compound; space group; method; result
Ca₂YInO (calcium yttrium indium oxide); P4/mmm; DFT (r2SCAN); "sunlight absorbed by an opaque piece 56 %; daylight through a 10 nm film 29 %; width of hyperbolic range 0.00 eV; mean interband ε2 from 800 to 2500 nm 15"
Ba₃Ag₂Zn₂Sb₄ (barium silver zinc antimonide); P3̄m1; r²SCAN+rVV10; "sunlight absorbed by an opaque piece 60 %; daylight through a 10 nm film 25 %; width of hyperbolic range 0.00 eV; mean interband ε2 from 800 to 2500 nm 1.2"
intermetallic TiRuIrIn; F4̄3m; DFT (r2SCAN); "sunlight absorbed by an opaque piece 45 %; daylight through a 10 nm film 17 %; mean interband ε2 from 800 to 2500 nm 18"
intermetallic LaAgPb; P6₃mc; DFT (r2SCAN); "sunlight absorbed by an opaque piece 46 %; daylight through a 10 nm film 20 %; width of hyperbolic range 0.00 eV; mean interband ε2 from 800 to 2500 nm 19"